gaseous Ru(dmae)2, dmae: 2-dimethylaminoethoxo | PBE0-D3(BJ) (remark: a ground state's spin is unsure) | open-shell broken-symmetry singlet energy relative to the triplet: 10.8 kJ mol⁻¹